Simulation summary

GW (G0W0 from r²SCAN) run on Cd4Hg2S3TeSe2 in Cm finished: computed electronic band gap = 0.71 eV
DFT-HSE06 run on Pb3STe3Zn in R3m, no. 160, on the lattice of Hg3ZnSTe3 finished: computed electronic band gap = 0.00 eV
DFT-PBEsol run on H2PdRb2 in I4/mmm, no. 139 finished: computed electronic band gap = 1.05 eV
QSGW run on NaLiSnF6 in P312 finished: computed electronic band gap = 11.88 eV
DFT-HSE06 run on BeHg3STe3 in R3m, no. 160 finished: computed electronic band gap = 0.97 eV
SG4 run on MgTiTa in P4/nmm finished: computed electronic band gap = 0.00 eV
AM05 run on W in Pm-3n, no. 223, +0.75% biaxial strain in the (001) plane finished: computed electronic band gap = 0.00 eV [measured: unstrained W (β, Pm-3n): band gap = 0 eV (a metal, no gap)]
DFT-HSE06 run on Pb6Se5 in C2/m, no. 12 finished: computed electronic band gap = 0.00 eV
DFT (LDA) run on Bi6Ga5In in P3m1, no. 156, -1% biaxial strain in the (0001) plane finished: computed electronic band gap = 0.00 eV
BEEF-vdW run on LaScF6 in Fm-3m, on the lattice of LaGaF6 finished: computed electronic band gap = 6.91 eV
DD-r²SCANH run on As2Ga7P5 in R3m, no. 160 finished: computed electronic band gap = 2.01 eV
M06 run on Al2As2GaSb in I-4m2, no. 119 finished: computed electronic band gap = 2.13 eV